DFT results

When BaZnPtTe<sub>3</sub> in Pnma, No. 62 is calculated with r2SCAN, the energy of formation is -0.91 eV/atom.
We ran r2SCAN+rVV10 on NiCoSnS<sub>4</sub> in P4<sub>1</sub>22, No. 91 and found that its largest atomic moment is 0.84 μB, its magnetisation is 0.10 T, its size of the spin polarisation at Fermi level is 100 % and its lead of parallel spins over the best other order is 10 meV per magnetic atom.
When Pt<sub>2</sub>Al<sub>3</sub>Si in Pmma, No. 51 is calculated with r2SCAN, the shear modulus is 39 GPa and the Young's modulus is 109 GPa.
When NbFeNiAs in Cmcm is calculated with r2SCAN+rVV10 (remark: the magnetic order is undecided), the largest atomic moment is 2.92 μB, the magnetisation is 0.68 T, the size of the spin polarisation at Fermi level is 10 % and the lead of parallel spins over the best other order is 1 meV per magnetic atom.
When SnSi<sub>3</sub> in P-3, No. 147 is calculated with r2SCAN (remark: the magnetic order is undecided), the net moment is 0.02 μB/atom.
When hollandite-type manganese dioxide is calculated with HSE06, the energy of formation is -1.63 eV/atom. As measured, MnO2 (phase not stated) has a formation enthalpy of -126 kcal/mol, or -1.821 eV/atom.
When Sr2HfZn in Pmma is calculated with r2SCAN, the net moment is 0.00 μB/atom.
We ran r2SCAN on Mg<sub>3</sub>GeO<sub>5</sub> in Pmma, No. 51 and found that its energy of formation is -2.61 eV/atom.
We ran r2SCAN+rVV10 on the (221) surface of MgMo<sub>3</sub>Co<sub>4</sub>Ge<sub>4</sub> in P-43m, No. 215 (spin-restricted) and found that its surface energy is 2.62 J/m2.
When Co<sub>7</sub>NiPt<sub>2</sub> in P4/mmm, No. 123 is calculated with r2SCAN, the largest atomic moment is 2.15 μB, the magnetisation is 1.50 T, the size of the spin polarisation at Fermi level is 72 % and the lead of parallel spins over the best other order is 22 meV per magnetic atom.
When CuCoInO<sub>4</sub> in Imma, No. 74 is calculated with r2SCAN+U, the energy of formation is -1.26 eV/atom.
When BaSbO<sub>3</sub> in Fm-3m, No. 225 is calculated with r2SCANh, the energy of formation is -2.19 eV/atom.
We ran HSE06 on Na3AcBi2Se6 in C2/m and found that its calculated band gap is 2.65 eV.
We ran r2SCAN on Ca<sub>5</sub>CAs<sub>2</sub> in P2<sub>1</sub>, No. 4 and found that its net moment is 0.00 μB/atom.
When the (111) surface of L21 Pd<sub>2</sub>MnIn is calculated with r2SCAN, the surface energy is 1.40 J/m2.
We ran r2SCAN+U on CaFeO<sub>2</sub> in C2/m, No. 12 and found that its largest atomic moment is 3.44 μB, its magnetisation is 0.00 T and its lead of parallel spins over the best other order is -1 meV per magnetic atom.
When alpha-tin monosulfide (spin-restricted) is calculated with r2SCAN+rVV10, the density is 5.10 g/cm³ and the cohesive energy is 3.79 eV/atom. Experiment gives SnS (Pnma) a density of 5.08 g/cm³ (288 to 298 K) and a cohesive energy of 682 kJ/mol (heats of formation).
When Ag<sub>2</sub>ZnCoS<sub>3</sub> in Pm, No. 6 is calculated with r2SCAN+rVV10, the energy of formation is -0.44 eV/atom.
We ran PBEsol+DMFT at 600 K with a fixed double counting on V2Fe2C in P4/nmm (double counting: fixed, bands: pbesol, kelvin: 600) and found that its magnetic ions' share of the states at the poorer edge of the gap by DMFT, taken as 0 if there is no gap or a wide band sets it is 0.00 %.
We ran r2SCAN+rVV10 on Mg<sub>2</sub>NiP<sub>2</sub> in Cmmm, No. 65 and found that its volume is 16.2 Å³/atom.
We ran r2SCAN+U on Fe<sub>2</sub>O(AsO<sub>4</sub>) in Pnma, No. 62 and found that its shear modulus is 42 GPa and its Young's modulus is 113 GPa.
We ran r2SCAN+rVV10 on BiCuVO<sub>6</sub> in P2<sub>1</sub>/m, No. 11 and found that its density is 6.09 g/cm³, its energy above competing phases is 210 meV/atom, its cohesive energy is 4.62 eV/atom and its states at Fermi level is 0.12 per eV per atom.
We ran HSE06 on rutile molybdenum dioxide in P4<sub>2</sub>/mnm, No. 136 and found that its largest atomic moment is 0.87 μB and its magnetisation is 0.00 T.
We ran r2SCAN+rVV10 on RuAu3P3 in Pm and found that its density is 11.39 g/cm³, its energy above competing phases is 84 meV/atom, its cohesive energy is 4.38 eV/atom and its states at Fermi level is 0.21 per eV per atom.